According to MACE-MPA-0 (machine-learned potential), Sc5Fe [No. 12] has a shear modulus (Hill average) of 26.67 GPa, a Young's modulus (Hill average) of 67.61 GPa, a Poisson's ratio (Hill average) of 0.268, a longitudinal speed of sound in a polycrystal of 4.851 km/s, a transverse speed of sound in a polycrystal of 2.732 km/s and an elastic Debye temperature of 324.2 K.
At the DFT-r2SCAN level, VRuCoNi [Pmmm] (remark: doubtful) shows a lattice constant a of 3.569 Å, a lattice constant b of 3.618 Å and a lattice constant c of 3.695 Å.